Computed values

Within r2SCAN meta-GGA, La3Y3Al2C2 (space group Fmmm) (remark: doubtful: the cell and its end members may not have kept one structure) is found to have an alloy formation enthalpy from the Pm-3m parent compounds Y3AlC and La3AlC of 40.31 meV atom⁻¹.

Within GGA-PBEsol, La5YAl2C2 (space group I4/mmm) (remark: doubtful: the cell and its end members may not have kept one structure) is found to have an alloy formation enthalpy from the Pm-3m parent compounds Y3AlC and La3AlC of 15.65 meV atom⁻¹.

Within SCAN+rVV10, LaY2AlC (space group P4/mmm) (remark: doubtful: it includes the strain energy of another functional's geometry) is found to have an alloy formation enthalpy from the Pm-3m parent compounds Y3AlC and La3AlC of 42.38 meV atom⁻¹.